Computed values

crystal & system & theory & remark & In 3d core-level binding energy shift relative to the In average in the defect-free film [eV] \\
\hline
a-InGaZnO4 & In atom (with a share of the trapped electrons; neighbours O at 2.07, 2.19, 2.37, 2.37 and 2.46 Å; nearest metal Zn at 2.71 Å; 2.0 Å from the defect) at an O vacancy (charge 0; the missing O was bonded to 1 In and 3 Zn; nearest metals Zn at 1.7 Å, Zn at 1.9 Å, In at 2.0 Å, Zn at 2.5 Å and Ga at 3.5 Å) & r2SCAN ΔSCF & not checked against measurements; a learned potential made the glass; it may ionize in a larger cell & -0.78 \\